First-principles data

nitrogen-on-oxygen substitutional defect in InGaZnO4 (amorphous, 3 K/ps cooling), at an O site originally bonded to Ga at 1.85 Å, Zn at 2.03 Å, Zn at 2.07 Å, Zn at 2.09 Å, Fermi level at the conduction band minimum, against ½N2 and ½O2 | HSE06 (relaxed in HSE06) (remark: a learned potential made the glass; not checked against measurements, and a related check on crystals missed; one site in one model) | formation energy (charge -1): 3.57 eV
Ru(tmm)(CO)2 adsorbed on Ru(0001), tmm: trimethylenemethane | RPBE//rev-vdW-DF2 (remark: the same calculation in rev-vdW-DF2 missed its lab check) | formation energy (against Ru(s), CH4(g), H2O(g) and H2(g)): 7.69 eV
CCCHCHCC adsorbed on Mo(111) | rev-vdW-DF2 (remark: this method missed its lab check) | formation energy (against CH4(g) and H2(g)): 4.74 eV
adsorbed CF on Ir(111) | r2SCAN+rVV10//rev-vdW-DF2 (remark: the same calculation in rev-vdW-DF2 missed its lab check) | formation energy (against CH4(g), HF(g) and H2(g)): 1.06 eV
Al(Me-amd)(CH3) adsorbed on Rh(111), Me-amd: N,N'-dimethylacetamidinate | RPBE//rev-vdW-DF2 (remark: the same calculation in rev-vdW-DF2 missed its lab check) | formation energy (against Al(s), CH4(g), NH3(g) and H2(g)): 4.34 eV